Computed values

monoclinic ZrO2 (P21/c), Nb on Zr's site next to interstitial F, charge +1, spin 1/2, about C1 symmetry, nucleus: Zr with 7 O at 2.05 to 2.28 Å, 3.03 Å from the atom with the most spin by PBEsol on HSE06 geometries (remark: a lower, rearranged state exists; the isotropic part is numerically unsure by about 3 MHz; the isotropic part lacks core polarization) => isotropic ⁹¹Zr hyperfine coupling a 2.45 MHz
HfZrO4 (Pc), La on Zr's site next to W on Hf's site, polar orthorhombic phase, Hf and Zr in alternate (001) planes, charge -2, spin 3/2, about C1 symmetry, nucleus: Zr with 7 O at 2.05 to 2.22 Å, 3.48 Å from the atom with the most spin by DD-PBE0 on HSE06 geometries (remark: hardly checked against measurements for such a metal; the isotropic part is numerically unsure by about 3 MHz; the isotropic part lacks core polarization) => isotropic ⁹¹Zr hyperfine coupling a -4.96 MHz